Calculated properties

We ran optB86b-vdW on WTi₂CaO₈ (No. 12) (remark: doubtful: it includes the strain energy of another functional's geometry) and found that its energy of formation is -2.96 eV/atom.
When Pt₃MnSr₂Si₄ (No. 115) is calculated with PET-OMat-S (machine-learned potential), the energy of formation is -0.78 eV/atom.
When Sr2Pt2Sb3As (Amm2) is calculated with BEEF-vdW (remark: doubtful: it includes the strain energy of another functional's geometry), the energy of formation is -0.72 eV/atom.
We ran rev-vdW-DF2 on RuSe2 (C2/m) and found that its energy of formation is -0.33 eV/atom. As measured, RuSe2 (Pa-3) has a formation enthalpy of -175.3 kJ/mol (298.15 K, weighted average of second- and third-law evaluations, selenium vapour pressure).
When ZrGeO₄ (No. 125) is calculated with SCAN (remark: doubtful: it includes the strain energy of another functional's geometry), the energy of formation is -2.82 eV/atom.
When PtNi₃Si₄Ge₄ (No. 139) is calculated with DFT-r2SCAN, the energy of formation is -0.25 eV/atom.
When SnCa₃Sr₃Si₂ (No. 190) is calculated with DFT-r2SCAN, the energy of formation is -0.58 eV/atom.
We ran DFT-HSE06 on Lu₄Ag₃LiTe₈ (No. 164) and found that its energy of formation is -1.15 eV/atom.
We ran DFT-HSE06 on TaSi7C8 (R3m) and found that its energy of formation is -0.19 eV/atom.
We ran PET-OMAD-S (machine-learned potential) on BiZnBaSb (No. 139) and found that its energy of formation is -0.59 eV/atom.
We ran PET-OMAD-S+D3(BJ) (machine-learned potential) on In4GaAl3Sb8 (Cm) and found that its energy of formation is -0.01 eV/atom.
We ran WC on RuCaSrH₆ (No. 216) and found that its energy of formation is -0.75 eV/atom.
When Al₅Pd₂Ba (No. 71) is calculated with PET-MAD-S 1.6 (machine-learned potential), the energy of formation is -0.64 eV/atom.
We ran SevenNet-0 (machine-learned potential) on LiNaO₂ (No. 194) and found that its energy of formation is -1.27 eV/atom.
We ran MACE-MPA-0 (machine-learned potential) on Sn₃CuBa (No. 107) and found that its energy of formation is -0.40 eV/atom.
When ZnMg₃Te₄ (No. 8) is calculated with DFT-PBEsol, the energy of formation is -0.70 eV/atom.
We ran vdW-DF-cx on Ag₂PtPdK₁₀O₄ (No. 139) (remark: doubtful: it includes the strain energy of another functional's geometry) and found that its energy of formation is -0.76 eV/atom.
We ran DFT-HSE06 on RbCsGeCl₃Br (No. 38) and found that its energy of formation is -1.52 eV/atom.
When CuZr₄Se₄S₄ (No. 216) is calculated with TM (remark: doubtful: it includes the strain energy of another functional's geometry), the energy of formation is -1.39 eV/atom.
We ran DFT-PBEsol on CrW (No. 74) and found that its energy of formation is 0.07 eV/atom.
When PbSnGe₃Si (No. 8) is calculated with SevenNet-l3i5 (machine-learned potential), the energy of formation is 0.14 eV/atom.
We ran DFT (LDA) on a sheet of AsSe2 (C2/m) (1 layer) (remark: doubtful: it includes the strain energy of another functional's geometry) and found that its energy of formation is 0.06 eV/atom.
We ran DFT-r2SCAN on Al₈Fe₅ (No. 217) and found that its energy of formation is -0.20 eV/atom.
We ran r2SCAN+D3(BJ)+SOC on an isolated sheet of Bi₂ZnF₁₂ (No. 2) (thickness 1 layer) and found that its energy of formation is -2.02 eV/atom.